Computed values

Within DFT (r2SCAN), the complex formed by oxygen at an interstitial site and oxygen at an interstitial site in silicon (charge 0, Cs symmetry, local vibrational mode: the 4th highest of 4) is found to have a harmonic wavenumber of 660 cm-1 and a harmonic wavenumber (¹⁸O in place of ¹⁶O at both of the defect's O) of 653 cm-1. Within scalar-relativistic r2SCAN, the isolated neutral Cl–Ba diatomic system (lowest electronic state found) is found to have a highest occupied orbital energy (2 Å apart) of -2.68 eV and a highest occupied orbital energy (2.2 Å apart) of -2.82 eV. Within DD-PBE0 + transition-state theory with r2SCAN prefactors, H_i in amorphous InGaZnO<sub>4</sub> with a low mass density of 4.75 g/cm³ (168-atom sample no. 4) (remark: a learned potential made the glass; the activation energy is too high, to judge by measurements) is found to have an activation energy of the defect's diffusivity (charge +1, 100 to 400 °C) of 1.45 eV and a log10 of the diffusivity's Arrhenius prefactor in cm²/s (charge +1, 100 to 400 °C) of -1.4. a tetragonal P4mm PbZr<sub>0.5</sub>Ti<sub>0.5</sub>O<sub>3</sub>(001) ferroelectric capacitor with Cu(001) electrodes under short-circuit boundary conditions (17 cation planes thick, ending in (Zr,Ti)O2, ordered alloy, fcc Cu strained to fit the film, abrupt single-domain model, planes counted from the interface that the polarization points away from) was studied in r2SCAN+rVV10 (remark: not checked against measurements), where its density of states at the Fermi level in cation plane 13 equals 0.00062 per eV per cation, its density of states at the Fermi level in cation plane 14 equals 0.00025 per eV per cation, its density of states at the Fermi level in cation plane 15 equals 0.013 per eV per cation, its density of states at the Fermi level in cation plane 16 equals 0.015 per eV per cation and its density of states at the Fermi level in cation plane 17 equals 0.27 per eV per cation. Li on Zn's site in wurtzite ZnO in P63mc (charge -1, no free-carrier scattering, 1e20 defects/cm³) was studied in PBEsol (partly with r2SCAN force constants) + T-matrix and Boltzmann transport (remark: the same calculation in r2SCAN missed its lab check on dopants that give free carriers; the defect's scattering is probably a little low; the longest shear waves are probably too slow), where its mean phonon-defect scattering rate (0.5 THz) equals 0.016 ns⁻¹ and its mean phonon-defect scattering rate (1 THz) equals 0.25 ns⁻¹. a Si dangling bond back-bonded to three O atoms near the Si(001)/SiO<sub>2</sub> interface, model 2 (2.6 Å into the amorphous SiO2 from interface 1, total charge 0, reaction: Si• + H2 → Si-H + H) was studied in HISS + transition-state theory with a kT/h prefactor (remark: one path at one site in one model; the products have a lower arrangement; the same calculation in HSE06 missed its lab check), where its log10 of the zero-point-corrected reverse rate per second (at 125 °C) equals 8.9 and its log10 of the zero-point-corrected reverse rate per second (at 400 °C) equals 10.8. The reaction Ru(tmm)(CO)3 → C7H5O3Ru* + H* (by C-H scission; Ru(tmm)(CO)3 = tricarbonyl(trimethylenemethane)ruthenium) at a full inhibitor layer of ethanol (bound by EtOH → C2H5O* + ½ H2; 6.7 per nm²) on clean W(110) surface (1.48 nm² cell, gas at 10 Pa) was studied in transition-state theory on optB88-vdW//r2SCAN+rVV10 (remark: not checked against measurements; from a constrained structure, not a true saddle; the inhibitors move aside, over an unknown barrier; the top may be a constrained point on the way into the layer; with estimated vibrations), where its log10 of the net rate per site in s⁻¹, ignoring competing reactions (150 °C) equals -42.7, its log10 of the net rate per site in s⁻¹, ignoring competing reactions (250 °C) equals -35.3 and its log10 of the net rate per site in s⁻¹, ignoring competing reactions (350 °C) equals -30.2. Within rev-vdW-DF2, surface-bound CHCHCHCCH on silicon-terminated CoSi<sub>2</sub>(111) is found to have a shortest bond from adsorbate C to surface Si of 1.88 Å, a shortest bond from adsorbate C to surface Co of 2.07 Å, a C-H bond length within the adsorbate of 1.10 Å and a longest C-C bond length within the adsorbate of 1.45 Å. A Si atom (in C6H15O3Si; bonded to 3 O, and to O of the surface) of reacted Si(OEt)4 (split into C6H15O3Si (on Ir and O) and C2H5O (on Ir)) on O-covered Ir(111) (0.25 ML, fcc sites, 2×2) (coverage 0.98 per nm²) was studied in RPBE ΔSCF on r2SCAN+rVV10 geometries (remark: its lab check passed, but had no case like this; other products may be lower), where its core-level Si 2p3/2 binding energy (from the Fermi level, calibrated to one measured line) equals 101.28 eV. Within rev-vdW-DF2, the reaction CH3C* → CH3* + C* on Si/Ti-terminated C54-TiSi2(131) (axes a < b < c) (remark: not checked against measurements; the surface itself rearranges) is found to have a reaction energy (each species adsorbed separately) of 0.58 eV. gaseous YH2(NH2)⁺ (doublet, rearranged, cation of: amidodihydridoyttrium) was studied in ωB97X-D3(BJ), where its Hirshfeld charge on the Y atom equals 0.88 e and its Hirshfeld spin population on the Y atom equals 0.96. Within ωB97M-V without VV10//ωB97X-D3(BJ), gaseous CoF(CO)2 (name: dicarbonylfluorocobalt) (remark: not checked against measurements) is found to have a mean static electronic polarizability of 8.30 Å³. Within binary-encounter-Bethe (BEB) theory on Hartree-Fock orbitals with an ωB97M-V threshold, gaseous ReCl5 (name: rhenium pentachloride) (remark: not checked against measurements; its ionization threshold is unsure; Hartree-Fock's electronic state may differ from DFT's) is found to have a total electron-impact ionization cross section at 10 eV of 0.0413 Å², a total electron-impact ionization cross section at 12 eV of 0.325 Å², a total electron-impact ionization cross section at 15 eV of 1.92 Å², a total electron-impact ionization cross section at 20 eV of 6.35 Å², a total electron-impact ionization cross section at 30 eV of 12.6 Å² and a total electron-impact ionization cross section at 50 eV of 17.7 Å². Within harmonic transition-state theory on optB88-vdW//rev-vdW-DF2, the reaction CHC* → CH* + C* on Si-terminated hexagonal MoSi2(10-11) (remark: the same calculation in rev-vdW-DF2 missed its lab check on barriers) is found to have a log10 of the forward rate constant in s⁻¹ (200 °C) of -7.4, a log10 of the forward rate constant in s⁻¹ (300 °C) of -3.8, a log10 of the forward rate constant in s⁻¹ (400 °C) of -1.2 and a log10 of the backward rate constant in s⁻¹ (300 °C, per site at unit coverages) of -1.8. gamma titanium aluminide was studied in DFT (PBEsol), where its lattice constant a equals 2.7951 Å and its lattice constant c equals 4.0379 Å. In experiments on TiAl (tetragonal P4/mmm), a = 2.831, c = 4.067 Å (phase in multiphase Ta-doped Ti-Al alloy, XRD Rietveld refinement). Within harmonic transition-state theory on RPBE//rev-vdW-DF2, CH<sub>3</sub>I* → CH<sub>3</sub>* + I* on Ru(0001) is found to have a log10 of the forward rate constant in s⁻¹ (200 °C) of 7.1, a log10 of the forward rate constant in s⁻¹ (300 °C) of 8.0, a log10 of the forward rate constant in s⁻¹ (400 °C) of 8.6, a log10 of the backward rate constant in s⁻¹ (300 °C, per site at unit coverages) of -5.6 and a log10 of the reaction probability per collision from the gas (300 °C) of -3.5. An indium vacancy in indium phosphide (charge -2, spin 1/2, about C3v symmetry, nucleus: In with 4 P at 2.53 to 2.60 Å, 6.37 Å from the atom with the most spin, mean of 3 alike) was studied in DD-PBE0 on HSE06 geometries (remark: the isotropic part lacks core polarization), where its isotropic ¹¹⁵In hyperfine coupling a equals 27.6 MHz and its axial ¹¹⁵In hyperfine coupling b (A∥ = a + 2b) equals 3.58 MHz. Within DFT (r2SCAN), missing oxygen atom in amorphous In-Zn oxide with an In-to-Zn atomic ratio of 1:1 (162-atom sample no. 1, Fermi level at the conduction band minimum, against ½O2) (remark: a learned potential made the glass; not checked against measurements; corrected for the glass's own relaxation) is found to have a formation energy at the most stable site (charge +2) of 1.55 eV. Within RPBE//r2SCAN+rVV10, the reaction O-H* + ZrCl4 → O-ZrCl3* + HCl (first ligand exchange) on hydroxylated monoclinic HfO<sub>2</sub>(-111) surface with terminal and bridging OH densities of 2.3 and 2.3 nm⁻², respectively (1.31 nm² cell) (remark: not checked against measurements) is found to have a reaction energy (from the separated reactants to the separated products) of -0.10 eV, a reaction energy (from the separated reactants to the adsorbed products, before desorption) of -0.08 eV and a desorption energy of the gaseous product of -0.02 eV. perovskite (SrHfO<sub>3</sub>)_8 containing 1 Hf-site Y and 1 O-site F (lowest arrangement found, stress-free, space group P1) was studied in HSE06 on r2SCAN+rVV10 geometries (remark: not checked against measurements), where its calculated band gap equals 5.68 eV. Within r2SCAN+rVV10, monolayer MoS<sub>2</sub> + 11.5 F/nm² adsorbed (1.40 nm² cell) (remark: a rebuilt layer, which a real surface needn't reach; from a provisional projection; its electronic state is in doubt) is found to have a mean ICOHP of the intact back bonds to S before the modification (surface Mo bonded to 2 F of the added atoms) of -3.46 eV and a mean ICOHP of the intact back bonds to S after the modification (surface Mo bonded to 2 F of the added atoms) of -3.99 eV. Within ωB97M-V//ωB97X-D3(BJ), the gas-phase dissociation TaMe2⁺ → TaMe + CH3⁺ (remark: not checked against measurements) is found to have a dissociation energy at 0 K of 6.13 eV. Within DFT (r2SCAN), Cu at the Σ13 (510)[001] symmetric tilt grain boundary in bcc Mo (substituting for Mo 1.3 Å from the boundary plane, one solute atom per 0.76 nm²) (remark: this method missed its lab check) is found to have a segregation energy from a substitutional site in bulk Mo (negative if bound) of -0.94 eV. The (100) surface of tetragonal titanium dioxide in #136 (rutile-type structure, 18.4 Å slab, relaxed in the 1×1 cell, cut between atomic planes 0.50 Å apart, with O outermost on both sides, for the outermost O atom) was studied in DFT (r2SCAN), where its outward displacement from the bulk site equals 0.05 Å, its lateral displacement from the bulk site equals 0.30 Å, its Bader charge equals -1.07 e and its shortest O-Ti distance equals 1.837 Å.